DFT results

ordered Hf0.75Ti0.25O2 in P-43m
functional: GW (G0W0@PBE)
computed energy band gap: 5.49 eV

BiTe in P-3m1, -1.5% biaxial strain in the (0001) plane, other dimensions held
functional: PET-OMat-S+D3(BJ) (machine-learned potential)
strain energy: 4.552 meV/atom
average in-plane stress (tensile positive): -1.427 GPa

HfZrO4 in P-4m2, +3% uniaxial strain along [001]
functional: WC
direction-averaged hole mass mh (harmonic mean): 1.303 mₑ

Mo3ReS8 in Imm2
functional: PBE+D3(BJ)
atomic volume: 17.2 Å^3/atom